First-principles data

formula	space group	case	method	remark	result	observed
YTaGa	P4/nmm	-	AM05	-	mean density of states in a window of roughly ±0.2 eV centred on EF 0.759 states/eV per atom	-
ordered InTe0.5Se0.5	P3m1	P3m1 order with 0% unlike pairs	PET-MAD-S 1.6+D3(BJ) (machine-learned potential)	-	cell volume per atom 32.2 Å3/atom	-
Y3Mn2In3	P-62m	-	HSE	-	mean density of states in a window of roughly ±0.2 eV centred on EF 0.523 states/eV per atom; near-EF spin polarization -12.62 %; largest local spin magnetic moment μ_spin 4.527 μ_B	-
KGaBiH	P3m1	-	r²SCAN	-	ΔEf -0.34 eV/atom	-
Li7TaO6	R3	+3% shear strain between [11-20] and [1-100]	vdW-DF-C09	-	directionally averaged hole effective mass (harmonic mean) 1.173 mₑ; strain energy per atom 1.268 meV atom⁻¹; shear stress τ 1.434 GPa	-
B1 CaS	-	-	AM05	-	calculated band gap 2.23 eV	band gap = 4.4 eV (indirect)
SrLaAsSe	P2_1/m	-	HSE	-	energy relative to the ordered R3m structure 0.493 meV atom⁻¹	-
cubic perovskite RbCaH3	-	+0.8% biaxial strain in the (001) plane	r²SCAN	doubtful	effective mass of electrons 0.51 mₑ	-